With DFT-r2SCAN, we obtain for K3Rh2IrSe6 in C2/m a ⟨V_Bader⟩(K) of 20.7 Å³, a ⟨V_Bader⟩(Rh) of 16.6 Å³, a ⟨V_Bader⟩(Ir) of 18.7 Å³ and a ⟨V_Bader⟩(Se) of 26.7 Å³.

Calculations on Ni6Pd5Pt in Immm with DFT-r2SCAN yield an absolute local spin moment on Ni including SOC of 0.95 μB, an absolute local spin moment on Pd including SOC of 0.33 μB, an absolute local spin moment on Pt including SOC of 0.42 μB and a net spin moment μS from a spin-orbit calculation of 7.25 μB per formula unit.

With r²SCAN+rVV10, we obtain for LaMgSb2 in P4/nmm a stiffness matrix element C11 of 96.1 GPa, a stiffness matrix element C12 of 35.7 GPa, a stiffness matrix element C13 of 35.8 GPa, a stiffness matrix element C33 of 86.4 GPa, a stiffness matrix element C44 of 32.6 GPa and a stiffness matrix element C66 of 39.5 GPa.

Calculations on CrOF in P2_1/m with r²SCAN+U yield a NN Cr–O separation of 1.88 Å and a NN Cr–F separation of 1.92 Å.

Calculations on Zn2Fe3VO8 in C2/m with r²SCAN+U yield a cell volume per atom of 11 Å³ per atom.

With DFT-r2SCAN, we obtain for Ta4FePt in P4/mcc a saturation magnetic polarisation Js of 0.089 T and a spin polarization of the density of states at the Fermi level of 4 %.

With DFT-r2SCAN, we obtain for La2Pd6B in P-3m1 a (ρλ)_max (worst transport axis) of 31.7 ×10⁻¹⁶ Ω m².

Calculations on Zr2Cr4Co3C3 in C2/c with DFT-r2SCAN yield a Zr 4d orbital occupancy per atom of 3.0, a barycentre of the filled part of the Zr 4d band referenced to the Fermi energy of -3.06 eV, a Cr 3d orbital occupancy per atom of 5.1, a barycentre of the filled part of the Cr 3d band referenced to the Fermi energy of -2.53 eV, a Co 3d orbital occupancy per atom of 7.7 and a barycentre of the filled part of the Co 3d band referenced to the Fermi energy of -2.52 eV.

Calculations on C4H4N2 in Pna2_1 with r²SCAN+rVV10 yield a me* of 4.60 mₑ.

Calculations on FeNi2 in Immm with DFT-r2SCAN yield a DOS at EF of 0.63 per eV per atom.

Calculations on La2Ni3PdGe4 in P-4m2 with DFT-r2SCAN yield a cell volume per atom of 18 Å³ per atom.

Calculations on RaPdCl5 in Immm with r²SCAN+rVV10 yield an energy above the convex hull of 0.0 meV per atom, a cohesive energy of 3.48 eV/atom and a density ρ of 4.64 g/cc.

With DFT-r2SCAN, we obtain for Y3Al4Ge2 in C2/m an unscreened Drude plasma frequency ħω_p of 3.60 eV, a minimum principal-axis bare plasma energy ħω_p,min of 3.08 eV, a lowest plasmon frequency of 14.72 eV, a plasmonic figure of merit −ε′/ε″ at 633 nm of 0.02, an opaque-surface solar absorptance α_sol of 45 % and a daylight transmission at 10 nm thickness of 22 %.

Calculations on ZrPd9Au2 in P4/mmm with DFT-r2SCAN yield an average interband ε₂ between 800 and 2500 nm of 51.

Calculations on KMn2Cl6 in C2/m with r²SCAN+U+rVV10 yield a calculated Eg (direct) of 0.30 eV.

Calculations on Mg2Pt2Al in C2/c with DFT-r2SCAN yield a CIELAB lightness of 80, an a* of -2, a b* value of 9 and a metric chroma C*ab of 10.

With DFT-r2SCAN, we obtain for Nd5Ge3C in P6_3/mcm a Nd 5d partial density of states at the Fermi level per eV per Nd atom of 0.85, a Ge 4s partial density of states at the Fermi level per eV per Ge atom of 0.007, a Ge 4p partial density of states at the Fermi level per eV per Ge atom of 0.95 and a C 2p partial density of states at the Fermi level per eV per C atom of 0.95.

Calculations on Na3In3SnS8 in R-3m with DFT-r2SCAN yield a mean atoms-in-molecules (AIM) charge on Na of 0.87 e, a mean atoms-in-molecules (AIM) charge on In of 1.47 e, a mean atoms-in-molecules (AIM) charge on Sn of 1.70 e and a mean atoms-in-molecules (AIM) charge on S of -1.09 e.

Calculations on K3CmF8 in I4/mmm with r²SCAN shifted to the HSE06 gap yield a n⊥c (λ = 589 nm) of 1.80 and a refractive index nc at 589 nm of 1.24.

Calculations on KGaNpO5 in C2/c with DFT-r2SCAN yield an absolute local spin moment on Np including SOC of 0.95 μB.

With DFT-r2SCAN, we obtain for LaMnRuSi2 in I-4m2 a net magnetization of 0.5 μB per atom.

Calculations on Mg3IrIn in P2_1/m with DFT-r2SCAN yield an absorptive part of the interband relative permittivity at 3 eV of 14 and an absorptive part of the interband relative permittivity at 5 eV of 5.8.

Calculations on Ca3Pd8Bi in R3m with DFT-r2SCAN yield a cell volume per atom of 19 Å³ per atom.

With DFT-r2SCAN, we obtain for Pd8InP2 in C2/m a Pd 4d partial density of states at the Fermi level per eV per Pd atom of 0.23, an In 5s partial density of states at the Fermi level per eV per In atom of 0.070, an In 5p partial density of states at the Fermi level per eV per In atom of 0.35 and a P 3p partial density of states at the Fermi level per eV per P atom of 0.38.